Computed values

[r²SCAN+D3(BJ)-ATM] Cs3Rb3Zn2HgTe3 (Imm2): average ε∞ = 5.655, n_avg (long-wavelength limit, mean over directions) = 2.378
[GGA-PBEsol] RaB2H6 (R3m): static dielectric constant κ = 8.3
[PET-OMAD-S (machine-learned potential)] AlGa2N2P (Imm2) (remark: without LO-TO splitting): highest optical phonon frequency at Γ = 602 cm^-1
[DFT-LDA] Mn-Al compound MnAl (Pm-3m), (110) in-plane biaxial strain of -1.6%: volume per atom = 11.7 A^3/atom